Within DFT-r2SCAN, Ag solutes at the symmetric Σ11 (113)[1$\bar{1}$0] tilt boundary in fcc Rh (1.19 solute atoms per nm²) (remark: this method missed its lab check) is found to have a segregation energy at the most favorable segregation site, referenced to the lowest-energy bulk Rh site (negative means segregation is favorable) of -0.37 eV.

Cu migration along the Ti-terminated Rh(111)/TiN(111) coincidence interface (matched at 16:13 surface cells, rotated by 13.9°, TiN strained by -0.4% and -0.4%) was studied in DFT-r2SCAN (remark: this method missed its lab check; an idealized interface; metastable, as the host can rebuild around the defect), where its solute segregation energy from the preferred site in bulk rhodium (negative for binding) equals -0.20 eV.